DFT results

C$_{8}$H$_{18}$N$_{2}$O$_{4}$ (No. 12) / r²SCAN+D3(BJ) (remark: without LO-TO splitting) / highest zone-center phonon frequency 3139 cm⁻¹
MgCuAlTe3 (Cm) / PET-OMat-S+D3(BJ) (machine-learned potential) (remark: without LO-TO splitting) / highest zone-center phonon frequency 332 cm⁻¹
TaFeN$_{4}$ (No. 18) / PET-OMat-S (machine-learned potential) (remark: without LO-TO splitting) / highest zone-center phonon frequency 976 cm⁻¹
C16H8Br2P2O2 (P21/c) / rVV10 (remark: doubtful: the cells may differ in a second way, such as a distortion that only some of them made, so their differences needn't come from the stated change; without LO-TO splitting) / highest zone-center phonon frequency 3363 cm⁻¹
InGaAlSb$_{3}$ (No. 8) / SevenNet-0 (machine-learned potential) (remark: without LO-TO splitting) / highest zone-center phonon frequency 282 cm⁻¹
Sr2AuP (R3m) / LC-ωPBE+SOC (remark: without LO-TO splitting) / highest zone-center phonon frequency 234 cm⁻¹
MgSbS2I (C2/m) / PET-OMAD-S (machine-learned potential) (remark: without LO-TO splitting) / highest zone-center phonon frequency 313 cm⁻¹
BAl3P3As (P3m1) / MACE-MPA-0 (machine-learned potential) (remark: without LO-TO splitting) / highest zone-center phonon frequency 519 cm⁻¹